PBEsol on HSE06 geometries gives a zirconium-on-aluminum substitution next to a germanium-on-aluminum substitution in α-alumina [R-3c, #167] (charge -1, spin 1/2, about C3 symmetry, nucleus: Ge with 3 O at 2.00 to 2.01 Å, part of the defect and with the most spin) a germanium-73 quadrupole coupling constant (QCC) of 113 MHz and a ∫(ρ↑ − ρ↓) dV over the atom's Voronoi cell of 0.381 electrons. PBEsol on HSE06 geometries gives Al on Ge's site next to Ga on Ge's site in rutile GeO2 [P42/mnm] (charge -1, spin 1/2, about Cs symmetry, nucleus: Ge with 6 O at 1.83 to 1.95 Å, 1.95 Å from the atom with the most spin) a germanium-73 quadrupole coupling constant (QCC) of 17.5 MHz and a ∫(ρ↑ − ρ↓) dV over the atom's Voronoi cell of -0.005 electrons.